Relaxed structures from a DFT study of Mn on Mg's site in MgO (Fm-3m)

They can include metastable forms and reference structures, such as a clean host or a free molecule. Learned potentials proposed many of the starting structures, and made any amorphous part.

A periodic cell (Mg79MnO80, net moment 5 μB), relaxed in HSE06:
160
Lattice="4.2038 8.4076 -8.4076 8.4076 8.4076 4.2038 8.4076 -8.4076 4.2038" pbc="T T T"
Mg 4.204 6.304 -6.306
O 6.306 6.3 -6.31
Mg 6.306 8.4 -6.314
O 8.406 8.409 -6.304
O 8.406 12.61 -6.304
O 8.407 2.102 -4.205
Mg 10.508 2.102 -4.206
O 2.101 4.204 -4.204
Mg 4.202 4.202 -4.204
O 6.306 4.201 -4.204
Mg 8.409 4.202 -4.204
O 10.511 4.203 -4.204
O 4.199 6.3 -4.204
Mg 6.306 6.291 -4.204
O 8.412 6.3 -4.204
Mg 10.512 6.304 -4.203
O 6.306 8.352 -4.204
Mg 8.415 8.4 -4.204
O 10.515 8.403 -4.203
O 8.463 10.51 -4.204
Mg 10.524 10.509 -4.203
O 10.515 12.616 -4.203
O 14.714 2.102 -2.158
Mg 6.306 0.002 -2.1
O 8.407 0.001 -2.102
Mg 10.508 0 -2.102
O 12.613 0.001 -2.101
O 2.103 2.102 -2.103
Mg 4.206 2.102 -2.103
O 6.307 2.102 -2.103
Mg 8.407 2.102 -2.104
O 10.504 2.102 -2.107
Mg 12.604 2.102 -2.11
O 4.204 4.203 -2.103
Mg 6.306 4.202 -2.1
O 8.407 4.203 -2.102
Mg 10.508 4.204 -2.102
O 12.613 4.203 -2.101
Mg 14.714 4.212 -2.11
O 6.306 6.3 -2.097
Mg 8.408 6.304 -2.102
O 10.51 6.306 -2.102
Mg 12.612 6.308 -2.102
O 14.713 6.311 -2.106
Mg 6.305 8.4 -2.094
O 8.406 8.409 -2.103
Mg 10.511 8.408 -2.102
O 12.612 8.408 -2.102
Mg 14.713 8.409 -2.104
Mg 8.415 10.51 -2.094
O 10.515 10.509 -2.097
Mg 12.612 10.509 -2.1
O 14.712 10.51 -2.101
Mg 16.813 10.509 -2.101
Mg 10.511 12.611 -2.102
O 12.612 12.611 -2.102
Mg 14.713 12.61 -2.104
Mg 6.305 -2.1 0.002
O 8.407 -2.103 0
Mg 10.507 -2.104 -0.001
O 2.103 -0.004 -0.006
Mg 4.204 0 -0.002
O 6.306 0.001 0.001
Mg 8.406 -0.002 0
O 10.504 -0.004 -0.001
Mg 12.604 -0.008 0
Mg 2.103 2.102 -0.015
O 4.209 2.102 -0.005
Mg 6.308 2.102 -0.001
O 8.406 2.102 -0.001
Mg 10.495 2.102 -0.001
O 12.556 2.102 -0.001
Mn 14.714 2.102 0
Mg 4.204 4.204 -0.002
O 6.305 4.203 0.001
Mg 8.406 4.206 0
O 10.504 4.208 -0.001
Mg 12.604 4.212 0
Mg 16.823 4.212 0
O 14.714 4.26 0
Mg 6.305 6.304 0.002
O 8.407 6.307 0
Mg 10.507 6.307 0
O 12.607 6.312 0
Mg 14.713 6.321 0
O 16.82 6.312 0
Mg 18.919 6.307 0.001
Mg 8.407 8.408 0.002
O 10.508 8.408 0
Mg 12.61 8.409 0
O 14.713 8.41 0
Mg 16.817 8.409 0
O 18.918 8.408 0
Mg 10.511 10.509 0.002
O 12.612 10.51 0.001
Mg 14.713 10.509 0
O 4.204 -4.204 2.102
Mg 6.306 -4.202 2.103
O 8.408 -4.203 2.102
Mg 10.51 -4.202 2.1
Mg 4.204 -2.104 2.102
O 6.306 -2.101 2.103
Mg 8.408 -2.102 2.102
O 10.509 -2.101 2.101
Mg 12.611 -2.104 2.102
Mg 6.308 0 2.103
O 8.408 -0.001 2.102
Mg 10.508 0 2.101
O 12.613 0.001 2.1
Mg 4.212 2.102 2.094
O 6.311 2.102 2.098
Mg 8.408 2.102 2.102
O 10.504 2.102 2.105
Mg 12.603 2.102 2.109
Mg 6.308 4.204 2.103
O 8.408 4.204 2.102
Mg 10.508 4.204 2.101
O 12.613 4.203 2.1
Mg 14.713 4.212 2.11
O 16.814 4.203 2.1
O 6.306 6.305 2.103
Mg 8.408 6.306 2.102
O 10.51 6.304 2.101
Mg 12.612 6.308 2.102
O 14.713 6.311 2.106
Mg 16.815 6.308 2.102
O 18.917 6.306 2.102
O 8.408 8.407 2.102
Mg 10.509 8.406 2.1
O 12.611 8.408 2.101
O 14.713 2.102 2.157
O 8.404 -6.306 4.198
Mg 8.408 -4.204 4.202
O 10.51 -4.199 4.198
O 8.408 -2.103 4.204
Mg 10.51 -2.1 4.201
O 12.611 -2.102 4.204
Mg 8.409 -0.002 4.204
O 10.51 0 4.202
Mg 12.611 0 4.206
O 14.713 -0.004 4.209
O 8.409 2.102 4.205
Mg 10.507 2.102 4.205
O 12.606 2.102 4.209
Mg 14.712 2.102 4.218
O 16.819 2.102 4.209
Mg 8.409 4.206 4.204
O 10.51 4.203 4.202
Mg 12.611 4.204 4.206
O 14.713 4.208 4.209
Mg 16.815 4.204 4.206
O 8.409 6.307 4.204
Mg 10.51 6.304 4.201
O 12.611 6.306 4.204
Mg 8.408 8.407 4.202
Mg 12.611 -2.1 6.306
O 12.611 0.001 6.306
Mg 14.713 -0.002 6.307
O 14.712 2.102 6.307
Mg 16.815 2.102 6.306

A periodic cell (Mg79MnO80, charge +1, net moment 4 μB), relaxed in HSE06:
160
Lattice="4.2038 8.4076 -8.4076 8.4076 8.4076 4.2038 8.4076 -8.4076 4.2038" pbc="T T T"
O 8.405 4.209 -6.299
Mg 4.204 6.306 -6.31
O 6.305 6.322 -6.293
Mg 6.305 8.411 -6.348
O 8.399 8.416 -6.303
O 8.41 2.102 -4.199
Mg 10.507 2.102 -4.208
O 2.104 4.208 -4.207
Mg 4.203 4.202 -4.205
O 6.306 4.203 -4.204
Mg 8.408 4.202 -4.203
O 10.508 4.208 -4.201
O 4.22 6.321 -4.206
Mg 6.306 6.275 -4.204
O 8.392 6.321 -4.202
Mg 10.51 6.307 -4.203
O 12.611 6.31 -4.203
Mg 8.421 8.395 -4.203
O 10.497 8.425 -4.203
O 6.306 8.535 -4.204
O 8.283 10.509 -4.203
Mg 10.541 10.509 -4.203
O 10.497 12.594 -4.203
O 12.611 14.709 -4.203
O 14.713 2.102 -2.165
Mg 6.306 0.002 -2.103
O 8.408 -0.001 -2.101
Mg 10.509 0 -2.106
O 12.618 0.007 -2.1
O 2.104 2.102 -2.11
Mg 4.207 2.102 -2.11
O 6.306 2.102 -2.105
Mg 8.404 2.102 -2.105
O 10.524 2.102 -2.089
Mg 12.614 2.102 -2.144
O 4.207 4.209 -2.109
Mg 6.306 4.202 -2.103
O 8.408 4.205 -2.101
Mg 10.509 4.204 -2.106
O 12.618 4.197 -2.1
Mg 14.713 4.201 -2.144
O 16.807 4.195 -2.099
O 6.306 6.322 -2.115
Mg 8.407 6.306 -2.098
O 10.509 6.306 -2.102
Mg 12.612 6.305 -2.106
O 14.713 6.289 -2.089
O 8.401 8.415 -2.104
Mg 10.51 8.407 -2.098
O 12.611 8.406 -2.103
Mg 14.713 8.41 -2.101
O 16.812 8.402 -2.096
Mg 8.405 10.509 -2.06
O 10.495 10.509 -2.115
Mg 12.615 10.509 -2.099
O 14.713 10.509 -2.099
Mg 16.812 10.509 -2.094
Mg 10.51 12.612 -2.098
O 12.611 12.613 -2.103
Mg 14.713 12.609 -2.101
Mg 6.305 -2.099 0.006
O 8.408 -2.098 -0.001
Mg 10.509 -2.101 -0.001
O 2.102 -0.005 -0.014
Mg 4.206 -0.003 -0.012
O 6.304 -0.001 -0.002
Mg 8.404 -0.001 -0.001
O 10.522 0.017 -0.002
Mg 12.598 -0.013 -0.001
Mg 2.103 2.102 -0.037
O 4.207 2.102 -0.014
Mg 6.305 2.102 -0.007
O 8.402 2.102 0.001
Mg 10.478 2.102 -0.001
O 12.736 2.102 -0.001
Mn 14.713 2.102 0
O 14.713 4.077 0
Mg 4.206 4.207 -0.012
O 6.304 4.205 -0.002
Mg 8.404 4.205 -0.001
O 10.522 4.187 -0.002
Mg 12.598 4.216 -0.001
Mg 16.829 4.216 0.001
Mg 6.305 6.303 0.006
O 8.408 6.301 -0.001
Mg 10.509 6.304 -0.001
O 12.627 6.29 -0.002
Mg 14.713 6.336 0
O 16.799 6.29 0.002
Mg 18.918 6.304 0.001
Mg 8.41 8.403 0.01
O 10.511 8.403 -0.003
Mg 12.611 8.409 -0.002
O 14.713 8.408 0
Mg 16.816 8.409 0.001
O 18.915 8.404 0.003
Mg 10.512 10.509 0.004
O 12.609 10.509 -0.005
Mg 14.713 10.509 0
Mg 6.304 -4.199 2.108
O 8.408 -4.199 2.102
Mg 10.511 -4.199 2.095
Mg 4.203 -2.099 2.1
O 6.303 -2.094 2.108
Mg 8.408 -2.097 2.102
O 10.513 -2.094 2.095
Mg 12.612 -2.099 2.103
Mg 6.304 0.001 2.099
O 8.408 0.006 2.102
Mg 10.511 0.001 2.105
O 12.62 0.009 2.099
Mg 14.713 0.003 2.144
Mg 4.2 2.102 2.06
O 6.29 2.102 2.115
Mg 8.408 2.102 2.102
O 10.526 2.102 2.089
Mg 12.615 2.102 2.143
Mg 6.304 4.202 2.099
O 8.408 4.198 2.102
Mg 10.511 4.202 2.105
O 12.62 4.195 2.099
Mg 14.713 4.201 2.144
O 16.808 4.197 2.1
O 6.303 6.298 2.108
Mg 8.408 6.301 2.102
O 10.513 6.298 2.095
Mg 12.612 6.303 2.103
O 14.714 6.289 2.089
Mg 16.815 6.305 2.106
O 18.917 6.306 2.102
O 8.408 8.402 2.102
Mg 10.511 8.402 2.095
O 12.614 8.402 2.095
O 14.714 2.102 2.165
O 8.404 -6.306 4.192
Mg 8.405 -4.199 4.193
O 10.51 -4.199 4.19
Mg 10.51 -2.099 4.198
O 12.611 -2.102 4.204
Mg 8.411 -0.001 4.204
O 10.511 -0.001 4.205
Mg 12.61 -0.003 4.216
O 14.713 -0.005 4.217
O 8.413 2.102 4.202
Mg 10.51 2.102 4.211
O 12.608 2.102 4.218
Mg 14.713 2.102 4.24
O 16.819 2.102 4.215
Mg 8.411 4.205 4.204
O 10.511 4.205 4.205
Mg 12.61 4.207 4.216
O 14.713 4.209 4.217
Mg 16.818 4.208 4.214
Mg 10.51 6.303 4.198
O 12.611 6.306 4.204
Mg 8.405 8.403 4.193
Mg 12.611 -2.105 6.304
Mg 14.712 -0.005 6.312
O 14.711 2.102 6.313
Mg 16.815 2.102 6.306

A periodic cell (Mg79MnO80, charge +2, net moment 3 μB), relaxed in HSE06:
160
Lattice="4.2038 8.4076 -8.4076 8.4076 8.4076 4.2038 8.4076 -8.4076 4.2038" pbc="T T T"
Mg 4.202 6.301 -6.309
O 6.307 6.319 -6.285
Mg 6.306 8.382 -6.33
O 8.394 8.419 -6.293
O 8.413 2.102 -4.196
Mg 10.507 2.102 -4.2
O 12.634 2.102 -4.187
Mg 4.2 4.195 -4.207
O 6.306 4.192 -4.204
Mg 8.411 4.195 -4.201
O 10.512 4.203 -4.196
Mg 6.306 6.234 -4.204
O 4.224 6.319 -4.205
O 8.387 6.319 -4.202
Mg 10.514 6.302 -4.202
O 12.615 6.305 -4.201
Mg 8.432 8.382 -4.204
O 10.496 8.427 -4.204
O 6.306 8.58 -4.204
O 8.235 10.509 -4.204
Mg 10.579 10.509 -4.204
O 10.496 12.592 -4.204
O 12.615 14.714 -4.201
Mg 6.303 0.009 -2.098
O 8.406 0 -2.099
Mg 10.505 -0.003 -2.103
O 12.624 0.011 -2.089
O 2.097 2.102 -2.118
Mg 4.205 2.102 -2.113
O 6.298 2.102 -2.097
Mg 8.397 2.102 -2.104
O 10.524 2.102 -2.077
Mg 12.588 2.102 -2.125
O 4.201 4.204 -2.104
Mg 6.303 4.195 -2.098
O 8.406 4.204 -2.099
Mg 10.505 4.207 -2.103
O 12.624 4.192 -2.089
Mg 14.713 4.229 -2.126
O 16.802 4.192 -2.089
O 6.304 6.319 -2.122
Mg 8.409 6.301 -2.099
O 10.509 6.306 -2.102
Mg 12.61 6.311 -2.105
O 14.715 6.293 -2.082
Mg 6.306 8.382 -2.078
O 8.395 8.419 -2.115
Mg 10.514 8.404 -2.101
O 12.613 8.408 -2.105
Mg 14.716 8.417 -2.106
Mg 8.431 10.509 -2.079
O 10.495 10.509 -2.127
Mg 12.622 10.509 -2.1
O 14.721 10.509 -2.107
Mg 16.814 10.509 -2.091
Mg 10.514 12.615 -2.101
O 12.613 12.611 -2.105
Mg 14.716 12.602 -2.106
O 14.713 2.102 -1.929
Mg 2.102 2.102 -0.07
Mg 6.304 -2.099 0.004
O 8.404 -2.102 -0.003
Mg 10.505 -2.105 -0.002
O 2.102 0.02 0.013
Mg 4.205 -0.003 -0.004
O 6.298 0 0.002
Mg 8.397 -0.004 0.001
O 10.523 0.02 0
Mg 12.587 -0.025 0
O 4.179 2.102 0.014
Mg 6.302 2.102 -0.002
O 8.392 2.102 0.005
Mg 10.44 2.102 0
O 12.784 2.102 0
Mn 14.713 2.102 0
O 14.713 4.031 0
Mg 4.205 4.207 -0.004
O 6.298 4.203 0.002
Mg 8.397 4.208 0.001
O 10.523 4.184 0
Mg 12.587 4.229 0
Mg 16.839 4.229 0
Mg 6.304 6.302 0.004
O 8.404 6.306 -0.003
Mg 10.505 6.309 -0.002
O 12.632 6.293 -0.002
O 16.795 6.293 0.001
Mg 18.921 6.309 0.002
Mg 14.713 6.377 0
Mg 8.41 8.403 0.002
O 10.507 8.408 -0.008
Mg 12.608 8.417 -0.003
O 14.713 8.419 0
Mg 16.819 8.417 0.003
O 18.92 8.408 0.008
Mg 10.512 10.509 -0.004
O 12.606 10.509 -0.008
Mg 14.713 10.509 0
O 10.507 12.611 -0.008
O 14.713 2.102 1.929
O 4.207 -4.204 2.103
Mg 6.306 -4.199 2.112
O 8.408 -4.207 2.102
Mg 10.509 -4.199 2.092
Mg 4.207 -2.107 2.1
O 6.303 -2.102 2.105
Mg 8.408 -2.102 2.102
O 10.512 -2.102 2.098
Mg 12.608 -2.107 2.103
Mg 6.308 -0.004 2.1
O 8.408 0.003 2.102
Mg 10.507 -0.004 2.104
O 12.625 0.011 2.089
Mg 4.227 2.102 2.078
O 6.289 2.102 2.124
Mg 8.408 2.102 2.102
O 10.527 2.102 2.079
Mg 12.589 2.102 2.126
Mg 6.308 4.208 2.1
O 8.408 4.201 2.102
Mg 10.507 4.208 2.104
O 12.625 4.192 2.089
Mg 14.713 4.229 2.126
O 16.802 4.192 2.089
O 6.303 6.305 2.105
Mg 8.408 6.306 2.102
O 10.512 6.305 2.098
Mg 12.608 6.311 2.103
O 14.712 6.293 2.082
Mg 16.817 6.311 2.105
O 18.917 6.306 2.102
O 8.408 8.41 2.102
Mg 10.509 8.403 2.092
O 12.608 8.408 2.1
Mg 8.406 -4.2 4.202
O 10.509 -4.224 4.217
Mg 10.511 -2.099 4.2
O 12.611 -2.102 4.204
Mg 8.418 -0.004 4.203
O 10.517 0 4.201
Mg 12.61 -0.003 4.208
O 14.714 0.02 4.191
O 8.423 2.102 4.199
Mg 10.513 2.102 4.206
O 12.636 2.102 4.189
O 16.793 2.102 4.187
Mg 8.418 4.208 4.203
O 10.517 4.203 4.201
Mg 12.61 4.207 4.208
O 14.714 4.184 4.191
Mg 16.817 4.208 4.206
Mg 10.511 6.302 4.2
O 12.611 6.306 4.204
Mg 8.406 8.403 4.202
Mg 14.713 2.102 4.274
Mg 12.615 -2.097 6.304
O 12.615 0 6.307
Mg 14.714 -0.004 6.316
O 14.718 2.102 6.321
Mg 16.815 2.102 6.306

A periodic cell (Mg79MnO80, charge +1, net moment 4 μB), relaxed in HSE06:
160
Lattice="4.2038 8.4076 -8.4076 8.4076 8.4076 4.2038 8.4076 -8.4076 4.2038" pbc="T T T"
Mg 4.203 6.309 -6.306
O 6.308 6.321 -6.291
Mg 6.307 8.395 -6.321
O 8.406 8.415 -6.3
O 8.406 12.604 -6.3
Mg 12.609 0.002 -4.203
O 8.405 2.102 -4.206
Mg 10.503 2.102 -4.204
O 12.625 2.102 -4.189
O 2.104 4.205 -4.207
Mg 4.205 4.202 -4.205
O 6.306 4.203 -4.205
Mg 8.408 4.202 -4.205
O 10.508 4.205 -4.203
Mg 12.609 4.202 -4.203
O 4.217 6.322 -4.205
Mg 6.306 6.275 -4.205
O 8.395 6.322 -4.205
Mg 10.516 6.303 -4.204
Mg 8.45 8.411 -4.205
O 10.524 8.402 -4.205
O 6.306 8.534 -4.205
O 8.471 10.51 -4.205
Mg 10.547 10.51 -4.204
O 10.524 12.617 -4.205
Mg 6.305 0.002 -2.102
O 8.402 -0.005 -2.106
Mg 10.498 -0.003 -2.105
O 12.615 0.009 -2.095
O 2.101 2.102 -2.108
Mg 4.207 2.102 -2.107
O 6.302 2.102 -2.1
Mg 8.4 2.102 -2.106
O 10.496 2.102 -2.106
Mg 12.57 2.102 -2.099
O 4.204 4.205 -2.102
Mg 6.305 4.202 -2.102
O 8.402 4.209 -2.106
Mg 10.498 4.207 -2.105
O 12.615 4.195 -2.095
Mg 14.715 4.217 -2.117
O 6.304 6.321 -2.119
Mg 8.41 6.309 -2.104
O 10.51 6.306 -2.103
Mg 12.61 6.303 -2.102
O 14.716 6.29 -2.087
Mg 6.305 8.395 -2.089
O 8.405 8.416 -2.111
Mg 10.522 8.405 -2.101
O 12.618 8.402 -2.1
Mg 14.715 8.41 -2.104
Mg 8.45 10.51 -2.107
O 10.524 10.51 -2.1
Mg 12.62 10.51 -2.1
O 14.718 10.51 -2.106
Mg 16.813 10.51 -2.099
Mg 10.522 12.614 -2.101
O 12.618 12.617 -2.1
Mg 14.715 12.61 -2.104
O 14.714 2.102 -1.978
Mg 6.305 -2.103 0
O 8.402 -2.11 -0.004
Mg 10.504 -2.104 -0.002
O 2.104 0.017 0.012
Mg 4.209 0 -0.001
O 6.303 -0.004 -0.003
Mg 8.402 -0.005 -0.003
O 10.496 -0.005 -0.001
Mg 12.57 0.003 -0.001
Mg 2.104 2.102 -0.033
O 4.191 2.102 0.014
Mg 6.31 2.102 -0.003
O 8.401 2.102 -0.003
Mg 10.473 2.102 -0.002
O 12.549 2.102 -0.001
Mn 14.714 2.102 -0.001
O 14.714 4.078 -0.001
Mg 4.209 4.204 -0.001
O 6.303 4.208 -0.003
Mg 8.402 4.209 -0.003
O 10.496 4.209 -0.001
Mg 12.57 4.201 -0.001
Mg 16.857 4.201 -0.001
Mg 6.305 6.307 0
O 8.402 6.314 -0.004
Mg 10.504 6.308 -0.002
O 12.625 6.289 -0.001
Mg 14.714 6.336 -0.001
O 16.803 6.289 -0.001
Mg 18.924 6.308 -0.001
Mg 8.411 8.409 -0.003
O 10.512 8.407 -0.003
Mg 12.613 8.41 -0.001
O 14.714 8.408 -0.001
Mg 16.815 8.41 -0.001
O 18.916 8.407 0.001
Mg 10.517 10.51 -0.002
O 12.615 10.51 0
Mg 14.714 10.51 -0.001
O 14.713 2.102 1.975
O 4.205 -4.202 2.1
Mg 6.306 -4.203 2.105
O 8.408 -4.21 2.101
Mg 10.511 -4.203 2.097
Mg 4.208 -2.101 2.101
O 6.305 -2.106 2.1
Mg 8.408 -2.106 2.101
O 10.511 -2.106 2.102
Mg 12.608 -2.101 2.101
Mg 6.317 -0.004 2.098
O 8.408 -0.005 2.101
Mg 10.5 -0.004 2.103
O 12.614 0.007 2.094
Mg 4.246 2.102 2.104
O 6.318 2.102 2.097
Mg 8.408 2.102 2.101
O 10.499 2.102 2.104
Mg 12.57 2.102 2.098
Mg 6.317 4.208 2.098
O 8.408 4.209 2.101
Mg 10.5 4.208 2.103
O 12.614 4.197 2.094
Mg 14.713 4.217 2.114
O 16.813 4.195 2.093
O 6.305 6.31 2.1
Mg 8.408 6.31 2.101
O 10.511 6.31 2.102
Mg 12.608 6.305 2.101
O 14.712 6.29 2.085
Mg 16.817 6.303 2.1
O 18.918 6.306 2.101
O 8.408 8.413 2.101
Mg 10.511 8.407 2.097
O 12.611 8.406 2.101
O 10.511 -4.221 4.216
O 8.415 -2.11 4.206
Mg 10.511 -2.103 4.202
O 12.612 -2.102 4.203
Mg 8.415 -0.005 4.204
O 10.513 -0.004 4.204
Mg 12.608 0 4.203
O 14.712 0.017 4.19
O 8.416 2.102 4.205
Mg 10.506 2.102 4.205
O 12.625 2.102 4.188
Mg 14.713 2.102 4.235
O 16.803 2.102 4.186
Mg 8.415 4.209 4.204
O 10.513 4.208 4.204
Mg 12.608 4.204 4.203
O 14.712 4.187 4.19
Mg 16.819 4.202 4.201
O 8.415 6.314 4.206
Mg 10.511 6.307 4.202
O 12.612 6.306 4.203
Mg 12.616 -2.102 6.305
O 12.613 -0.001 6.304
Mg 14.713 -0.001 6.308
O 14.715 2.102 6.31
Mg 16.816 2.102 6.305
